First-principles data

compound  space group  case  theory  remark  result
cubic Cu  Fm-3m, cubic  substitutional Ru-P pair (both on Cu sites), 108-site cell, d<sub>pair</sub> = 2.33 Å, site-to-site distance 2.53 Å, 4 host neighbors in common  RPBE on rescaled r²SCAN geometries  the same calculation in r2SCAN missed its lab check on indium's pairs in Cu and Ag  binding energy of the complex (positive if association is favoured) 0.379 eV
the gas-phase oxidative addition Ru(PhEt) + SiH4 → RuH(PhEt)(SiH3)  -  PhEt: ethylbenzene  PW6B95-D3(BJ) on a saddle from the learned potential OrbMol-v2  not checked against measurements; DFT didn't confirm this saddle  singlet TS electronic energy with respect to the isolated reactants 33.9 kJ/mol
wurtzite ZnO with Na on 8.33% of the cation sites and Y on 8.33% of the cation sites  -  stress-free, one quasi-random Zn40Na4Y4O48 cell  DFT-HSE06  not checked against measurements  c-axis longitudinal acoustic velocity with piezoelectric stiffening 5.80 km/s
monoclinic HfO2  P21/c  S on O's site, on the O site with 3 Hf neighbours at a mean 2.08 Å, net spin 0 μB at charge +6 and 1 μB at charge +5, in a metastable form at charge +5  DFT-HSE06  it has rearranged away from the named sites; the same atoms are lower as another defect; one charge is never the lowest (negative U); an unsure charge correction; such values missed their lab check  lattice relaxation energy in charge state +6, starting from the relaxed structure of charge state +5 2.74 eV; Huang-Rhys parameter for charge state +6, from the relaxed geometry of charge state +5 44; ħΩ (charge +6, +6/+5 configuration coordinate) 60 meV; lattice relaxation energy in charge state +5, starting from the relaxed structure of charge state +6 1.59 eV; Huang-Rhys parameter for charge state +5, from the relaxed geometry of charge state +6 46; ħΩ (charge +5, +6/+5 configuration coordinate) 30 meV
rhombohedral AlF<sub>3</sub>  -  Si<sub>F</sub>  r²SCAN with HSE06 band edges  an unsure finite-size correction  zero-phonon line (ZPL) for electron capture at q = +2 5.49 eV; structural relaxation energy after a defect of charge +2 captures an electron 1.87 eV; mean phonon energy of the q → q − 1 electron-capture transition with q = +2 69 meV; lower bound on the electron–phonon coupling strength (Huang–Rhys S) for electron capture at defect charge +2 27.3; classical activation energy for non-radiative electron capture by a centre of charge +2 1.75 eV; emission bandwidth at room temperature for electron capture by a center of charge +2 0.91 eV
cleavage of the TeOF–F bond in gas-phase TeOF<sub>2</sub>  -  -  ωB97M-V//ωB97X-D3(BJ)  not checked against measurements  dissociation energy at 0 K 4.07 eV
single Nb_Si defect 0.6 Å beneath the Si-terminated (111) surface of C54-TiSi<sub>2</sub>  -  axis convention a < b < c  BEEF-vdW on rescaled rev-vdW-DF2 geometries  the same calculation in rev-vdW-DF2 missed its lab check on pure metals; the clean surface is partly reconstructed  Nb_Si defect formation energy with chemical potentials from solid Nb and solid Si 1.88 eV; ΔE<sub>seg</sub> (this site minus the equivalent site at 4.4 Å depth) 0.41 eV
clean Si(001)-2×1  -  reaction SiH3CH3(g) → SiH2CH3* + H* (dissociative adsorption) at neighbouring atoms of two dimers in one row (bare Si and bare Si), 2.36 nm² cell  rev-vdW-DF2//r²SCAN+rVV10  not checked against measurements  ΔE<sub>ads</sub> before reaction (negative if bound) -0.55 eV
cleavage of a bond to H in BHN(C(CH<sub>3</sub>)(NCH<sub>3</sub>))(CH<sub>3</sub>)* forming BN(C(CH<sub>3</sub>)(NCH<sub>3</sub>))(CH<sub>3</sub>)* and H* on ruthenium (0001)  -  -  rev-vdW-DF2  not checked against measurements  ΔE<sub>rxn</sub> (species adsorbed separately) -0.01 eV
InGaZnO<sub>4</sub> (amorphous)  -  O atom (bonded to 1 In and 3 Zn; 2.61 Å from the defect) at an O vacancy holding one H (charge -1; as H on metal; the missing O was bonded to 3 In; nearest metals In at 1.9 Å, In at 2.0 Å, In at 2.2 Å, Zn at 3.0 Å and In at 3.1 Å)  HSE06 on r²SCAN geometries  such values missed their lab check; a learned potential made the glass; it may ionize in a larger cell; metals trap two of the electrons, and in HSE06 such forms are almost never as stable as charge +1  electric quadrupole coupling constant C_Q of the O-17 nucleus -1.87 MHz
baddeleyite-type (P21/c) HfO<sub>2</sub> with Sn substituting 3.12% of the cations and uncompensated vacancies on 1.56% of the O sites  -  cell and ions relaxed to zero stress, single Hf<sub>31</sub>SnO<sub>63</sub> SQS cell  r²SCAN+rVV10  -  monoclinic angle 98.9 degrees; crystal volume per cation-sublattice site 34.18 Å3
gas-phase dissociation CMe2⁺ → CMe⁺ + CH3  -  -  ωB97M-V//ωB97X-D3(BJ)  not checked against measurements  dissociation energy D_0 4.37 eV
tetragonal MoSi<sub>2</sub>  I4/mmm, tetragonal  Ni diffusing by the vacancy mechanism, at a Mo lattice site with a paired Mo vacancy, rich limits bounded by the pure elements or by spontaneously forming vacancies, no competing compounds included  RPBE on r²SCAN geometries  the same calculation in r2SCAN missed its lab check; may not be converged with the cell's size; an upper bound; diffusion in real samples may be far faster  Mo-rich activation energy for diffusion via equilibrium vacancies 9.05 eV; Si-rich activation energy for diffusion via equilibrium vacancies 7.67 eV
gas-phase reaction RuCp2 + H2 → RuCpH + CpH  -  -  r²SCAN-D4//PBE0-D3(BJ)  not checked against measurements  molar enthalpy of reaction, Δ_rH_m, at 298 K 358.8 kJ/mol
amorphous indium gallium zinc oxide with an atomic ratio of In:Ga:Zn = 1:1:4  -  In atom (bonded to 5 O; 3.82 Å from the defect) at an O vacancy (charge 0; the missing O was bonded to 4 Zn; nearest metals Zn at 1.5 Å, Zn at 1.8 Å, Zn at 1.9 Å, Zn at 2.8 Å and Zn at 3.3 Å)  LAK on r²SCAN geometries  such values missed their lab check, which had only other elements; a learned potential made the glass  quadrupole coupling constant C_Q of ¹¹⁵In 244 MHz
amorphous In-Ga oxide (In:Ga = 1:2)  -  Ga atom (bonded to 4 O; 2.44 Å from the defect) at interstitial H (charge +1; as a hydroxyl; nearest metals Ga at 2.4 Å, In at 2.5 Å, Ga at 2.6 Å, In at 2.7 Å and Ga at 2.8 Å)  DFT-r2SCAN  not checked against measurements; a learned potential made the glass; without the cell's charged background, about 0.2 eV higher per unit of positive charge; with the core hole its sign may differ  initial-state gallium 1s core-electron binding energy minus its mean value in the film without defects -0.26 eV; initial-state Ga 1s core-level shift (CLS) from the same atom's binding energy in the pristine structure 0.03 eV